DFT results

Compound  Symmetry  Theory  Remark  Energy of mixing from K2MnH6 and Na2MnH6 in the Fm-3m structure [meV/atom]
KNaMnH6  F-43m  HSE  doubtful: it includes the strain energy of another functional's geometry  16.34